| Crystal | Space group | System | Functional | Calculated bandgap [eV] |
|---|---|---|---|---|
| Rh₃CuCo₄Hf₈ | #139 | - | PBEsol+DMFT | 0.00 |
| GaI₂ | #5 | (100) slab, 20.6-Å-thick slab | HSE12s | 3.38 |
| CsKSiH6 | F-43m | (110) surface, 8.6 Å film | DFT-PBEsol | 2.07 |
| IrKCs₂F₆ | #225 | (110) slab, 12.8-Å-thick slab | HISS | 4.44 |
| Te3As4 | C2/m | - | DFT (LDA) | 0.00 |
| Cu₇Ag | #123 | (110) slab, 9.2-Å-thick slab | DFT-HSE06 | 0.00 |
| MoWTa₆ | #139 | (100) slab, 11.4-Å-thick slab | DFT-r2SCAN | 0.00 |
| imiterite (Ag2HgS2) | P21/c | (010) surface, 3.9 Å film | HSE12s | 2.22 |
| Zn₃Cu₂Au₄ | #12 | (010) slab, 3.8-Å-thick slab | DFT-PBEsol | 0.00 |
| Ag2SeO4 | Fddd | (001) surface, 12.5 Å film | DFT-HSE06 | 2.58 |
| Cd₂SrN₂ | #164 | - | DFT-r2SCAN | 0.00 |
| ZrRuNiIn | F-43m | (110) surface, 6.7 Å film | DFT-HSE06 | 0.00 |